DFT results

Task: estimate the r²SCAN+rVV10 result for CsBaCa2Sb2 (space group P4/nmm, #129).
Answer: formation enthalpy -1.01 eV per atom

Task: estimate the hybrid DFT (HSE06) result for Pb3HfO8 (space group Cmmm, #65).
Answer: formation enthalpy -1.44 eV per atom

As measured, Ni3Sb (δ, Pmmn) has a formation enthalpy of -75.3 kJ/mol.
Q: What does DFT (r2SCAN) give for Ni3Sb (space group Cmcm, #63)?
A: The formation enthalpy is -0.06 eV per atom.

Q: What does r²SCAN+rVV10 give for Ag10Te (space group Cmcm, #63)?
A: The formation enthalpy is -0.01 eV per atom.

Q: What does DFT (r2SCAN) give for Ti2Sn2Nb2N3 (space group P-3m1)?
A: The formation enthalpy is -1.07 eV per atom.

Q: What does DFT (r2SCAN) give for Nb4ZnC3 (space group P63/mmc, #194)?
A: The formation enthalpy is -0.58 eV per atom.

Task: estimate the DFT (r2SCAN) result for olivine-type Mg2SnS4.
Answer: formation enthalpy -1.16 eV per atom

Q: What does DFT (r2SCAN) give for Li2CdSiSe4 (space group Pnma, #62)?
A: The formation enthalpy is -0.94 eV per atom.

Task: estimate the r²SCAN+D4 result for Al(TeO3)(OH) (space group P21/m, #11).
Answer: formation enthalpy -1.90 eV per atom

Q: What does DFT (r2SCAN) give for GdH9C6O9 (space group P21, #4)?
A: The formation enthalpy is -1.10 eV per atom.

Q: What does DFT (r2SCAN) give for Ba2Sr4Y3W6N18 (space group C2/m, #12)?
A: The formation enthalpy is -1.19 eV per atom.

Task: estimate the r²SCAN+U result for Ni16CoSi7O32 (space group P1, #1).
Answer: formation enthalpy -1.91 eV per atom

Q: What does DFT (r2SCAN) give for Ba2PbZrO6 (space group R-3, #148)?
A: The formation enthalpy is -2.77 eV per atom.

Task: estimate the DFT (PBEsol) result for TiSn2O4 (space group P42/mbc, #135).
Answer: formation enthalpy -2.09 eV per atom

Q: What does DFT (r2SCAN) give for K2PbSi3O9 (space group P63/m)?
A: The formation enthalpy is -2.48 eV per atom.

Q: What does DFT (r2SCAN) give for Ac3AlTe6 (space group P21212, #18)?
A: The formation enthalpy is -1.57 eV per atom.